DFT results

| Formula | Symmetry | Case | Theory | Remark | Result |
|---|---|---|---|---|---|
| bare NiSi(010), in the setting Pnma, whose b is the shortest axis | - | C atom (in C4H10Al; bonded to 2 H, C and Al, and to Ni of the surface) of reacted AlEt3 (split into C4H10Al (on Ni) and C2H5 (on Si)), coverage 0.89 per nm² | PBEsol ΔSCF on r²SCAN+rVV10 geometries | not checked against measurements; the thin slab distorts; the surface is metastable, as it has a lower form; other products may be lower | core-level C 1s binding-energy shift (relative to C bonded to 2 H, C and Al in gaseous AlEt3, after adding the adsorbate-free surface's work function) -0.93 eV |
| bare Si(100) in the p(2×2) buckled-dimer reconstruction | - | C atom (in C9H24HfN3; bonded to 3 H and N; one of 3 alike) of the adsorbed product of the step Hf(NEtMe)4 → Hf(NEtMe)3* + NEtMe*, coverage 0.85 per nm² | PBEsol ΔSCF on r²SCAN+rVV10 geometries | not checked against measurements; the product may have lower forms | ΔBE(C 1s) relative to C bonded to 3 H and 1 N in Hf(NEtMe)4(g) 0.13 eV |
| bare Mo(110) surface | - | C atom (bonded to 3 C and Ru; one of 2 alike) of intact adsorbed Ru(EtCp)2, coverage 0.89 per nm² | RPBE ΔSCF on r²SCAN+rVV10 geometries | not checked against measurements; partly dissociated, with a bond stretched by over 18% | core-level C 1s binding-energy shift (relative to C bonded to 3 C and Ru in gaseous Ru(EtCp)2, after adding the adsorbate-free surface's work function) -1.02 eV |
| bare Ru(0001) surface | - | C atom (in C2H6Pt; bonded to 3 H and Pt; one of 2 alike) of reacted Pt(MeCp)Me3 (split into C2H6Pt (on Ru), C6H7 (on Ru) and CH3 (on Ru)), coverage 0.99 per nm² | RPBE ΔSCF on r²SCAN+rVV10 geometries | not checked against measurements; other products may be lower | C 1s binding energy shift relative to C bonded to 3 H and Pt in gas-phase MeCpPtMe3, with the work function of the adsorbate-free surface added -0.98 eV |
| alpha-aluminium oxide | R-3c, rhombohedral | C-C pair (C_Al–C_O), charge -3, atom: C with 1 C at 1.25 Å and 3 Al at 1.96 to 2.11 Å, part of the defect | HSE06 ΔSCF on r²SCAN geometries | such values missed their lab check | C 1s BE shift referenced to the carbon-on-aluminum defect with charge +1 -11.21 eV |
| beta-trisilicon tetranitride | - | C-vacancy pair (C_N–Vac_N), charge +2, on the N site with 3 Si at 1.73 Å and the N site with 3 Si at 1.73 to 1.74 Å, atom: C with 3 Si at 1.68 to 1.78 Å, part of the defect | PBEsol ΔSCF on r²SCAN geometries | such values missed their lab check | C 1s BE shift referenced to the carbon-on-silicon defect with charge 0 -6.20 eV |
| α-cristobalite SiO2(101) slab with single (Q3) silanols at a coverage of 4.9 nm⁻² | - | C atom (in C10H29N4Ta; bonded to 3 H and N; one of 6 alike) of reacted Ta(NtBu)(NMe2)3 (turned into C10H29N4Ta (with H2 from the slab, on O)), coverage 0.61 per nm² | r²SCAN ΔSCF on r²SCAN+rVV10 geometries | not checked against measurements; other products may be lower | core-level C 1s binding-energy shift (relative to C bonded to 3 H and N in gaseous Ta(NtBu)(NMe2)3) 0.79 eV; initial-state part of the C 1s shift (relative to C bonded to 3 H and N in gaseous Ta(NtBu)(NMe2)3) 1.30 eV; final-state (screening) part of the C 1s shift (relative to C bonded to 3 H and N in gaseous Ta(NtBu)(NMe2)3) -0.51 eV |
| 4H-carborundum | - | Cu interstitial defect, 4H polytype, charge +1, atom: C with 4 Si at 1.85 to 1.99 Å and 1 Cu at 1.96 Å, 2.0 Å from the defect | r²SCAN ΔSCF | such values missed their lab check | C 1s BE shift referenced to the same crystallographic site in the pristine host 0.87 eV; C 1s binding energy minus its site-averaged value in the defect-free lattice 0.90 eV; initial-state contribution to the C 1s core-level shift relative to the same site in the perfect crystal 1.07 eV; final-state relaxation contribution to the C 1s BE shift from the perfect-lattice value at the same site -0.20 eV |
| hydroxylated monoclinic HfO2 (-111) facet with 2.3 terminal OH and 2.3 μ-OH groups per nm² | - | C atom (in C9H21O3Ti; bonded to 3 H and C; one of 6 alike) of the adsorbed product of the step O-H* + Ti(OiPr)4 → O-Ti(OiPr)3* + iPrOH, coverage 0.76 per nm² | PBEsol ΔSCF on r²SCAN+rVV10 geometries | not checked against measurements; the product may have lower forms | core-level C 1s binding-energy shift (relative to C bonded to 3 H and C in gaseous Ti(OiPr)4) -0.46 eV |
| model 3 of SiO2 on polar 4H-SiC surfaces | - | C atom (bonded to 1 H at 1.10 Å and 3 Si at 1.86 to 1.87 Å; 0.8 Å into the 4H-SiC from the interface at the C face (000-1) of 4H-SiC) in a stack | HSE06 ΔSCF | atoms' shifts narrowly missed their lab check; one small model of the interface | C 1s CLS vs. mean BE inside 4H-SiC 0.27 eV |
| bare RuAl (110) substrate | - | C atom (in CH3Zn; bonded to 3 H and Zn) of reacted ZnMe2 (split into CH3Zn (on Ru) and CH3 (on Al and Ru)), coverage 1.00 per nm² | r²SCAN ΔSCF on r²SCAN+rVV10 geometries | not checked against measurements; other products may be lower | core-level C 1s binding-energy shift (relative to C bonded to 3 H and Zn in gaseous ZnMe2, after adding the adsorbate-free surface's work function) -1.86 eV; initial-state part of the C 1s shift (relative to C bonded to 3 H and Zn in gaseous ZnMe2, after adding the adsorbate-free surface's work function) 0.50 eV; final-state (screening) part of the C 1s shift (relative to C bonded to 3 H and Zn in gaseous ZnMe2, after adding the adsorbate-free surface's work function) -2.36 eV |
| bare Ir(111) | - | C atom (bonded to H, 2 C and Mg; one of 4 alike) of intact adsorbed MgCp2, coverage 0.98 per nm² | PBEsol ΔSCF on r²SCAN+rVV10 geometries | not checked against measurements; partly dissociated, with a bond stretched by over 18%; a charge-transfer final state, so the main line may lie higher | core-level C 1s binding-energy shift (relative to C bonded to H, 2 C and Mg in gaseous MgCp2, after adding the adsorbate-free surface's work function) -0.14 eV |